[r2SCAN ΔSCF on r2SCAN+rVV10 geometries] α-cristobalite SiO2(101) with OSiMe3 and OH coverages of 2.4 and 2.4 nm⁻², C atom (in C2H4O; bonded to 3 H and C) of reacted MeCHO (turned into C3H7O (with CH3 from the slab, on Si)), coverage 0.61 per nm² (remark: its lab check passed, but had no case like this; one of several forms of this termination; other products may be lower): C 1s core-electron binding energy (CEBE) from the adsorbate-free substrate's vacuum level on a scale anchored to one measured line = 289.94 eV